First-principles data

ordered LaNiSb$_{0.5}$P$_{0.5}$ in P$\bar{6}$m2, no. 187, V$_\text{P}$[0], 24 atoms per supercell, pure elements as reference by HSE06 (remark: doubtful: it includes the strain energy of another functional's geometry) => formation energy 4.29 eV
Ge$_2$Bi$_2$Se$_5$(0 1 0) in Cm, no. 8, d$_{slab}$ = 11.5 Å by TM => ionization energy 4.65 eV
ordered Ta$_{1.5}$Nb$_{0.5}$Ru in Amm2, no. 38 by r2SCAN => Voigt–Reuss–Hill shear modulus 75.37 GPa, polycrystalline Young's modulus (Hill) 205.0 GPa, Ta$_2$Ru–Nb$_2$Ru mixing energy (I4/mmm endmembers as reference) -1.629 meV per atom, ν (Hill average) 0.360, aggregate compressional wave velocity V$_P$ 4.950 km/s, polycrystalline shear wave velocity 2.315 km/s
ordered ZnGeSb$_{1.5}$P$_{0.5}$ in C2, no. 5 by PET-OMat-S (machine-learned potential) => volume per atom 27.0 Å^3/atom
alpha-Ga$_4$GeO$_8$, Mo$_\text{Ga}$ (4-fold site), doped with 8.33% molybdenum by r2SCAN => net magnetic moment of the simulation cell (spin only) 1.002 μ_B
ordered AgInTe$_{0.5}$Se$_{1.5}$ in C2, no. 5 by HSE06 => AgInTe$_2$–AgInSe$_2$ mixing energy (I$\bar{4}$2d endmembers as reference) 6.964 meV per atom
CsHgFCl$_2$ in P2$_1$/m, no. 11 by PBEsol => calculated E$_g$ (direct) 2.538 eV
Hf$_2$CSb in R$\bar{3}$m, no. 166, N$_\text{C}$, 1/7 substitution by HSE06 => density of electronic states g(E) within roughly 0.4 eV on either side of the Fermi level 0.407 states/eV per atom
AgCuSb(1 0 0) in P4/nmm, no. 129, d$_{slab}$ = 12.5 Å by HSE06 => calculated E$_{gap}$ 0.00 eV
Co$_2$NiAl$_5$(1 0 0) in I4mm, no. 107, d$_{slab}$ = 9.9 Å by PBEsol => work function 4.55 eV
AuAl(1 0 1) in I4/mcm, no. 140, d$_{slab}$ = 10.5 Å by r2SCAN => ⟨d$_{NN}$⟩ 2.508 Å, geometric slab thickness excluding atomic radii 9.375 Å, minimum distance between any two atoms 2.472 Å
ordered PtCoSi$_{0.5}$Ge$_{0.5}$ in P4mm, no. 99 by rev-vdW-DF2 => density of electronic states g(E) within roughly 0.4 eV on either side of the Fermi level 0.977 states/eV per atom, spin polarization near the Fermi level -23.08 %, largest local magnetic moment (spin contribution) 0.294 μ_B
CsClF$_2$ in Pnnm, no. 58 by LDA (remark: doubtful: it includes the strain energy of another functional's geometry) => E$_{form}$ -1.90 eV/atom
PtPdNi$_2$ in R$\bar{3}$m, no. 166 by PBEsol => volume per atom 12.9 Å^3/atom
Be2Zn4SSe5 in P3m1 by RS-DDH => calculated widest band gap in the vicinity of the Fermi level 3.013 eV, calculated gap between the highest occupied and lowest unoccupied levels 3.013 eV
Sc$_2$ZrCo$_3$ in P$\bar{3}$m1, no. 164, Ni$_\text{Co}$ (next to 4 Sc and 4 Zr), 1/18 substitution by PBEsol => length of lattice vector a 4.393 Å, unit-cell edge length c 10.75 Å, mean dopant–neighbour distance over the 8 closest atoms 2.712 Å, ΔV$_{atom}$/V$_{atom}$ 0.141 %